{"compound": "Gd2CI", "space_group": "P63/mmc", "method": "r2SCAN", "G-modulus [GPa]": 45, "Young modulus [GPa]": 110}